{"formula": "NaBaTbCl₆", "sg": "P3̄1c, trigonal", "xc": "r²SCAN+rVV10", "remark": "4f levels left out", "computed electronic band gap [eV]": 5.82}
{"formula": "Ag₆Cl₅F", "sg": "C2/m, monoclinic", "xc": "HSE", "computed electronic band gap [eV]": 2.02}
{"formula": "SrSn₄(PO₄)₆", "sg": "R3̄, rhombohedral", "xc": "HSE", "computed electronic band gap [eV]": 5.81}
{"formula": "KBiNiBr₆", "sg": "P312, trigonal", "xc": "HSE", "computed electronic band gap [eV]": 3.47}